DFT results

Q: What does ωB97M-V//PBE0-D3(BJ) give for gaseous [V(OiPr)4]2 (remark: a ground state's spin is unsure)?
A: The energy of the broken-symmetry singlet relative to the triplet is 0.3 kJ/mol.

Task: estimate the DFT (LDA) result for Ruddlesden-Popper Sr2TiO4 ((001) film at -3% biaxial strain, space group Cmce, the ideal Ruddlesden-Popper cell's axes a ≤ b, single domain at 0 K and fixed strain) (remark: the same calculation in r2SCAN+rVV10 missed its lab check).
Answer: mean static permittivity 34.9, static permittivity normal to the film 22.2, static permittivity along a 41.2, static permittivity along b 41.2 and static permittivity along c 22.2